First-principles data

* zinc-blende GeSi (space group F-43m), Ca on Si's site: HSE06 hybrid DFT distance from the Ca atom to its nearest neighbour, Ge (charge -2) 2.77 Å, displacement of the Ca atom from the lattice site (charge -2) 1.13 Å